Simulation summary

SnSb4Te7 in P-3m1; r2SCAN+rVV10; lattice vibrational free energy at 50 K 14 meV per atom; lattice vibrational free energy at 100 K 6 meV per atom; lattice vibrational free energy at 200 K -27 meV per atom; lattice vibrational free energy at 298 K -72 meV per atom; lattice vibrational free energy at 600 K -254 meV per atom; lattice vibrational free energy at 1000 K -555 meV per atom
HfZrON2 in I4mm; r²SCAN (remark: signs depend on the cell's orientation); ionic contribution to the clamped EO tensor element r51 -0.80 pm/V; ionic contribution to the clamped EO tensor element r33 0.16 pm/V; ionic contribution to the clamped EO tensor element r13 -0.09 pm/V